First-principles data

RhRuSc4 (P4/mmm)
functional: r²SCAN
CIELAB lightness L*: 71
CIELAB a*: 4
yellowness (b*): 4
C*: 6

Ag7Al3 (Pm)
functional: r²SCAN
CIELAB lightness L*: 88
CIELAB a*: 1
yellowness (b*): 2
C*: 3

Ag5Y2Zn5 (Pmmm)
functional: r²SCAN
CIELAB lightness L*: 82
CIELAB a*: 1
yellowness (b*): 20
C*: 20

Au2Mg6Rh (P-3m1)
functional: r²SCAN
CIELAB lightness L*: 86
CIELAB a*: 0.00
yellowness (b*): -1
C*: 1